First-principles data

Calculations on C2H4 adsorbed on Si(110), with one H on each top Si atom (coverage 0.80 per nm², intact) with r2SCAN+rVV10 (remark: at best metastable, as a reacted form is lower in r2SCAN+rVV10) yield a distortion energy of the surface on adsorption of 0.00 eV, an adsorbate contribution to the deformation energy of 0.00 eV, an interaction energy between the deformed adsorbate and the deformed surface of -0.16 eV, a nonlocal correlation contribution to the adsorption energy (dispersion) of -0.11 eV, an adsorption ΔZPE of 0.02 eV and a top harmonic vibrational wavenumber of the adsorbate of 3219 cm⁻¹.

With r2SCAN+rVV10, we obtain for hexafluoroacetylacetone (enol) adsorbed on α-quartz SiO2(0001) with 9.7 geminal silanols per nm² (molecular adsorbate, areal density 0.70 nm⁻²) a distortion energy of the surface on adsorption of 0.22 eV, an adsorbate contribution to the deformation energy of 0.04 eV, an interaction energy between the deformed adsorbate and the deformed surface of -0.90 eV and a nonlocal correlation contribution to the adsorption energy (dispersion) of -0.38 eV.

Calculations on InCl3 adsorbed on hydroxylated monoclinic HfO2(-111), with 2.3 terminal OH and 2.3 bridging OH per nm² (coverage 0.76 per nm², intact) with r2SCAN+rVV10 yield a distortion energy of the surface on adsorption of 1.56 eV, an adsorbate contribution to the deformation energy of 1.39 eV, an interaction energy between the deformed adsorbate and the deformed surface of -5.88 eV, a nonlocal correlation contribution to the adsorption energy (dispersion) of -0.54 eV, an adsorption ΔZPE of 0.04 eV and a top harmonic vibrational wavenumber of the adsorbate of 367 cm⁻¹.

Calculations on atomic F adsorbed on fluorinated α-Al2O3(1-102), with 8.2 terminal F and 8.2 bridging F per nm² (0.82/nm² coverage) with r2SCAN+rVV10 (remark: the gap nearly closes, so it's sensitive to the cell and method; the clean slab may have lower forms; the surface is metastable, as it has a lower form; a bond of the surface opens) yield a distortion energy of the surface on adsorption of 2.63 eV, an interaction energy between the deformed adsorbate and the deformed surface of -5.02 eV, a nonlocal correlation contribution to the adsorption energy (dispersion) of -0.01 eV, an adsorption ΔZPE of 0.06 eV and a top harmonic vibrational wavenumber of the adsorbate of 881 cm⁻¹.